| compound | space group | system | functional | remark | ballistic conductance [G₀] | area-specific ballistic conductance G_bal/A [×10¹⁵ S/m²] | Sharvin conductance per unit area relative to the bulk value | electrical conductivity normalized to the bulk value for the same constant relaxation time |
|---|---|---|---|---|---|---|---|---|
| TiSi2 | #70 | unsupported nanowire of diameter 1.57 nm with its axis along [100], made, bulk lattice parameters ordered a < b < c, periodic unit Ti22Si44 with 66 atoms, at 300 K, I ∥ wire axis | PBEsol on rescaled r2SCAN geometries | not checked against measurements; partly reconstructed from the ideal cut | 10.6 | 0.427 | 0.635 | 0.297 |